SnSSe on HfSe2 with the Se plane at the interface (Se-Sn-S upward), AbC BcA stacking, stacking sequence read from the bottom up, capital letters denote anions, lattice-matched by strain; rev-vdW-DF2 (remark: not checked against measurements; sensitive to the choice of valence shells); stacking energy relative to AbC AbC: 17.34 meV per unit cell; interlayer spacing d (between the facing atomic planes): 3.128 Å
a parallel bilayer of CdI2-type ZnBr2 on HfSe2 with its upper layer shifted 5/6 of the cell's long diagonal from AbC CaB stacking, sites lettered from the bottom, anions in capitals, strained to a common lattice, AbC AbC is at 1/3; r2SCAN+rVV10 (remark: not checked against measurements); stacking energy relative to AbC AbC: 41.95 meV per unit cell; interlayer spacing d (between the facing atomic planes): 3.572 Å; change in electrostatic potential from the bottom vacuum to the top vacuum: 83.6 mV
bilayer with HfSe2 below and ZrSSe above, AbC CaB stacking, ZrSSe layered S-Zr-Se from the bottom, stacking sequence read from the bottom up, capital letters denote anions, lattice-matched by strain; rev-vdW-DF2 (remark: not checked against measurements; sensitive to the choice of valence shells); stacking energy relative to AbC AbC: 81.07 meV per unit cell; interlayer spacing d (between the facing atomic planes): 3.534 Å
parallel bilayer of CdI2-type ZnCl2 on PtS2 with its upper layer shifted 7/12 of the cell's long diagonal from AbC CaB stacking, site labels read bottom to top with capitals for anions, layers strained to one common lattice, AbC AbC stacking at 1/3; r2SCAN+rVV10 (remark: not checked against measurements); stacking energy relative to AbC AbC: 5.13 meV per unit cell; interlayer spacing d (between the facing atomic planes): 3.166 Å; change in electrostatic potential from the bottom vacuum to the top vacuum: 124.7 mV
a bilayer of HfSSe (S-Hf-Se from the bottom) on HfS2 in AbC CaB stacking, sites lettered from the bottom, anions in capitals, strained to a common lattice; r2SCAN+rVV10 (remark: not checked against measurements); stacking energy relative to AbC AbC: 73.46 meV per unit cell; interlayer spacing d (between the facing atomic planes): 3.593 Å; change in electrostatic potential from the bottom vacuum to the top vacuum: -35.7 mV
ZrS2/MgCl2 heterostructure (ZrS2 bottom, MgCl2 top), layers parallel, midway between AbC AbC and AbC BcA stacking, stacking sequence read from the bottom up, capital letters denote anions, lattice-matched by strain; HSE06-D3(BJ) on r2SCAN+rVV10 geometries (remark: not checked against measurements; sensitive to the layer spacing, which this method didn't relax); stacking energy relative to AbC AbC: 20.06 meV per unit cell
parallel bilayer of MgBr2 in AbC CaB stacking, bottom-up stacking notation, uppercase anions; rev-vdW-DF2 (remark: not checked against measurements; sensitive to the choice of valence shells); stacking energy relative to AbC AbC: 52.67 meV per unit cell; interlayer spacing d (between the facing atomic planes): 3.825 Å
bilayer of SnSSe (Se-Sn-S from the bottom) on SnSSe (S-Sn-Se from the bottom) with its upper layer shifted 7/12 of the cell's long diagonal from AbC CaB stacking, A/B/C lettering from the lowest plane up, upper case for anions, AbC AbC at a shift of 1/3; r2SCAN+rVV10 (remark: not checked against measurements); stacking energy relative to AbC AbC: 17.61 meV per unit cell; interlayer spacing d (between the facing atomic planes): 3.314 Å